tetragonal Pd5AlI2 in I4/mmm by r2SCAN+rVV10 => plasma frequency 2.28 eV, vF,rms 3.42 ×10⁵ m/s, bulk resistivity × electron mean free path 36.9 ×10⁻¹⁶ Ω m², lowest free-carrier plasma energy 1.32 eV, largest principal value of ωp 2.64 eV, electrical resistivity times electron mean free path (ρ·λ) for transport along the best axis 28.9 ×10⁻¹⁶ Ω m²
orthorhombic CaZn5 in Cmcm by DFT-r2SCAN => volume per atom 17.7 Å³/atom
orthorhombic BiCr2TiO8 in Cmmm by r2SCAN+U => worst-axis resistivity scaling figure of merit ρ0 × λ 268 ×10⁻¹⁶ Ω m², spin polarisation of the current 100 %
K2HfBr5Cl in I4mm by DFT-HSE06 => calculated energy gap 4.21 eV
Tl3PbI5 in P212121 by DFT-HSE06 => calculated Eg^dir 3.22 eV, calculated energy gap including spin-orbit interaction 2.51 eV, calculated SOC-corrected minimum direct gap 2.51 eV
tetragonal ZnIn2Sn in P4/mmm by DFT-r2SCAN => Sn 5s PDOS per atom integrated over occupied states 1.7, occupied Sn 5s band center relative to the Fermi level -6.59 eV, Sn 5p PDOS per atom integrated over occupied states 2.6, occupied Sn 5p band center relative to the Fermi level -3.03 eV
rhombohedral K8OI3Br3 in R-3m by r2SCAN+rVV10 => Vzz(O) -0.085 ×10²¹ V/m², O-site field-gradient asymmetry parameter 0.00, size of the O NMR quadrupolar coupling CQ 0.053 MHz, highest O NQR frequency 0.016 MHz, Vzz(I) 5.17 ×10²¹ V/m², I-site field-gradient asymmetry parameter 0.52
cubic ScPdCuZn in F-43m by DFT-r2SCAN => electronic density of states at the Fermi level N(EF) 0.49 per eV per atom
monoclinic CH6MnN10 in P2_1/c by r2SCAN+rVV10 => Bader partial charge averaged over Mn sites 1.56 e, Bader partial charge averaged over C sites 0.25 e, Bader partial charge averaged over N sites -0.35 e, Bader partial charge averaged over H sites 0.29 e
La2Pd3Ag6 in P-62m by DFT-r2SCAN => formation enthalpy -0.33 eV per atom
orthorhombic C10H10Br2CdN2 in Pnnm by r2SCAN+rVV10 => C 2p PDOS per atom integrated over occupied states 2.9, normalized first moment of the occupied C 2p projected density of states about the VBM -5.10 eV, Br 4p PDOS per atom integrated over occupied states 5.7, normalized first moment of the occupied Br 4p projected density of states about the VBM -1.06 eV
monoclinic Ba8In2Ge in C2/m by DFT-r2SCAN => plasma frequency 1.09 eV, vF,rms 2.49 ×10⁵ m/s, bulk resistivity × electron mean free path 112 ×10⁻¹⁶ Ω m², lowest free-carrier plasma energy 0.98 eV, largest principal value of ωp 1.25 eV, electrical resistivity times electron mean free path (ρ·λ) for transport along the best axis 92.7 ×10⁻¹⁶ Ω m²
orthorhombic zirconium(IV) oxide (ZrO2) in Pnma by r2SCAN shifted to the HSE06 gap => refractive index along the a axis at 589 nm 2.14, refractive index along the b axis at 589 nm 2.22, refractive index along the c axis at 589 nm 2.20 [lab value: ZrO2 (phase not stated): refractive index = 2.13, refractive index = 2.1 (at 633 nm)]
Tl4VCl6 in P4/mnc by r2SCAN+U+rVV10 => formation enthalpy -1.29 eV per atom
tetragonal Th2In in I4/mcm by DFT-r2SCAN => mean Bader atomic volume of thorium 31.9 Å³, mean Bader atomic volume of indium 28.6 Å³
orthorhombic Ca2Mn2O5 in Pbam by DFT-HSE06 => calculated energy gap 3.48 eV
hexagonal La3Pd5 in P-62m by DFT-r2SCAN => nearest-neighbour spacing d(Pd–Pd) 2.84 Å, nearest-neighbour La–Pd distance 3.00 Å
rhombohedral SrCu2Si in R-3m by DFT-r2SCAN => unscreened free-carrier plasma energy ħω_p 5.12 eV, smallest principal value of unscreened ħω_p 3.32 eV, ħω of the lowest plasmon 2.67 eV, width of the transparent region above the plasmon frequency 0.00 eV, −ε1/ε2 at 633 nm 0.27, solar absorptance αs (opaque) 43 %
rhombohedral NaRu(CO3)2 in R-3 by DFT-r2SCAN => largest spin magnetic moment in an atom-centered sphere 0.64 μ_B
Chevrel-phase BiMo6Se8 by DFT-r2SCAN => size of the Mo NMR quadrupolar coupling CQ 1.49 MHz, highest Mo NQR frequency 0.404 MHz
tetragonal La5SbS4 in I4/mmm by DFT-HSE06 => calculated energy gap 0.00 eV
monoclinic EuY3S6 in P2_1/m by DFT-r2SCAN => m(Eu) 6.42 μ_B
pyrite-type iron diselenide by DFT-r2SCAN => bulk modulus K 124 GPa [lab value: FeSe2 (marcasite type (ferroselite), Pnnm): bulk modulus = 114.1 GPa (single crystal, 298 K, third-order Birch-Murnaghan fit, pressure derivative fixed at 4.6, X-ray diffraction under pressure)]
monoclinic MnNbO4 in C2/m by r2SCAN+U => Bader partial charge averaged over Mn sites 1.89 e, Bader partial charge averaged over Nb sites 2.82 e, Bader partial charge averaged over O sites -1.18 e
tetragonal BaMg4Zn4 in P4_2/nmc by DFT-r2SCAN => nearest-neighbour spacing d(Zn–Zn) 2.43 Å, nearest-neighbour Mg–Zn distance 2.74 Å, nearest-neighbour Ba–Zn distance 3.70 Å
trigonal Sr3Ga2NbO9 in P-3m1 by DFT-r2SCAN (remark: metallic, and in good metals electrons carry most of the heat) => K/μ 1.92, longitudinal sound velocity vL 7.06 km/s, transverse elastic wave velocity vt 3.91 km/s, vm 4.36 km/s, Debye temperature TD 564 K, minimum lattice contribution to the thermal conductivity 1.6 W/mK
TiRhZn2 in Pmmn by DFT-r2SCAN => Ti 3d PDOS per atom integrated over occupied states 3.1, occupied Ti 3d band center relative to the Fermi level -2.02 eV, Rh 4d PDOS per atom integrated over occupied states 8.5, occupied Rh 4d band center relative to the Fermi level -2.87 eV, Zn 3d PDOS per atom integrated over occupied states 9.9, occupied Zn 3d band center relative to the Fermi level -7.52 eV
K3PbIn3I8 in R-3m by r2SCAN+rVV10 => mean Bader atomic volume of potassium 22.8 Å³, mean Bader atomic volume of lead 27.3 Å³, mean Bader atomic volume of indium 32.9 Å³, mean Bader atomic volume of iodine 55.3 Å³
orthorhombic CoGeTe in Pbca by DFT-r2SCAN => K/μ 1.28, longitudinal sound velocity vL 5.30 km/s, transverse elastic wave velocity vt 3.28 km/s, vm 3.62 km/s, Debye temperature TD 413 K, minimum lattice contribution to the thermal conductivity 0.97 W/mK
monoclinic Rb2K3NaF6 in C2/m by r2SCAN shifted to the HSE06 gap => E_onset (direct absorption, α = 1/μm) 7.98 eV, calculated onset energy in excess of the band gap Eg 0.06 eV, E_onset (direct absorption, α = 10/μm) 8.74 eV, optical absorption coefficient for vertical transitions at a wavelength of 589 nm 0.00 per μm, photovoltaic efficiency limit of a 0.5 μm film from direct optical transitions 0.0 %
Ca5Pd3 in I4/mcm by DFT-r2SCAN => volume per atom 26.1 Å³/atom
monoclinic CsSrVI6 in C2 by r2SCAN+U+rVV10 => net spin moment 0.22 μB per atom